First-principles data

[r2SCAN meta-GGA] C interstitial near the amorphous HfO2/amorphous InGaZn4O7 interface, 1.1 Å into the amorphous InGaZn4O7 from interface 2, bonded to 3 O at charge +4, bonded to 1 In + 2 O at charge 0 (remark: one site in one model; one charge is only metastable; includes a wider rearrangement of the stack; the defect moves or rebonds away from this site; not converged with the cell's size; its depth differs with its charge; the same calculation in HSE06 missed its lab check): (+2/+1) charge transition level above the a-InGaZn4O7 VBM = 3.23 eV